Simulation summary

crystal & space group & functional & remark & result \\
\hline
BaS₃Si & P2₁/c & r2SCAN+rVV10 & - & volume 26 Å³/atom \\
film of NiSi₂ on Ge(111) & - & r²SCAN & - & interface energy 0.355 J/m² \\
Fm-3m Au(100) on P42/mnm CrO2(100) & - & r2SCAN+rVV10 & - & work of separation 1.14 J/m²; shortest distance across 2.18 Å; contact potential -1.35 eV \\
Nb(110) on ZrO2(001) (tetragonal zirconia structure) & - & r2SCAN+rVV10 with HSE06 band edges & - & electron barrier 1.14 eV \\
CdGeAs₂(110) on top of NaF(100) & - & r2SCAN+rVV10 with HSE06 band edges & - & valence offset (film less substrate) 4.33 eV; conduction offset (film less substrate) -4.06 eV \\
ThNi₂(0001)/Ge(111) stack & - & r2SCAN+rVV10 & - & shortest distance across 3.24 Å; interface dipole -1.35 eV \\
P-3m1 SrZn2As2(10-11) on Fm-3m NaBr(100) & - & r2SCAN+rVV10 with HSE06 band edges & - & valence offset (film less substrate) 3.47 eV; conduction offset (film less substrate) -0.781 eV \\
TmOI(001) on top of monoclinic Ga₂O₃(100) & - & r2SCAN+rVV10 with HSE06 band edges & 4f levels left out & valence offset (film less substrate) 1.68 eV; conduction offset (film less substrate) 1.52 eV \\
IrO₂(100)/SiC₂N₄(110) stack & - & r2SCAN+rVV10 & - & shortest distance across 1.62 Å; interface dipole 0.984 eV \\
Sr on Ge(111) & - & r²SCAN & - & interface energy -2.24 J/m² \\
F-43m ZnSe(110) on Fm-3m K2PtCl6(110) & - & r2SCAN+rVV10 with HSE06 band edges & - & valence offset (film less substrate) 2.15 eV; conduction offset (film less substrate) 1.57 eV \\
LaInO & P4/nmm & r²SCAN & - & density 6.02 g/cm³; energy above competing phases 74 meV/atom; cohesive energy 5.29 eV/atom; states at Fermi level 0.47 per eV per atom \\
ThS₂(011)/cubic C(110) stack, fit 2 & - & r2SCAN+rVV10 & - & shortest distance across 1.84 Å \\
V(110) on ZnAl2O4(001) (spinel structure) & - & r2SCAN+rVV10 & this method failed a lab check: a work of adhesion's change between two substrates & work of separation 1.72 J/m²; work of adhesion (at most twice the metal's surface energy) 1.72 J/m²; contact angle 114 degrees \\
ZrAl₃(001)/CaF₂(111) stack & - & r2SCAN+rVV10 & - & shortest distance across 2.21 Å; interface dipole 1.61 eV \\
GeSe(001) on top of cubic CuI(110) & - & r2SCAN+rVV10 with HSE06 band edges & - & valence offset (film less substrate) 0.472 eV; conduction offset (film less substrate) -0.752 eV \\
Cmce CoGe2(111) on Pmc21 ScAlN2(100) [wurtzite (11-20)] & - & r2SCAN+rVV10 & - & shortest distance across 1.91 Å; interface dipole 3.41 eV \\
Al₅Cu₂Nd & Immm & r²SCAN & - & bulk modulus 99 GPa \\
film of Ni₂Si on BP(001) & - & r2SCAN with HSE06 band edges & this method failed a lab check: a barrier's change between two contacts on one III–V crystal; this method failed a lab check: a barrier's change between two nitrides or other such compounds on Si or Ge & electron barrier 1.42 eV; hole barrier 0.530 eV \\
GdTaO₄(001)/MoSe₂(0001) stack & - & r2SCAN+rVV10 & - & work of separation 0.349 J/m²; shortest distance across 3.05 Å; interface dipole 0.212 eV \\
Bi₁₂GeO₂₀(100) on top of Zr₃GeO₈(001) & - & r2SCAN+rVV10 with HSE06 band edges & - & valence offset (film less substrate) 0.827 eV; conduction offset (film less substrate) -1.52 eV \\
film of AuAl₂ on GaP(001) & - & r²SCAN & - & interface energy 1.02 J/m² \\
ZrSe3 on GaSe & - & r2SCAN+rVV10 with HSE06 band edges & - & electron barrier from the lower sheet into the upper -1.19 eV \\
junction between AgTaO₃ and Y₀.₅La₀.₅ScO₃, coherently strained to (001)-oriented PbTiO₃ & - & a dielectric-dependent hybrid with spin–orbit coupling & this method failed a lab check: barrier for electrons & electron barrier from the first layer into the second 2.41 eV \\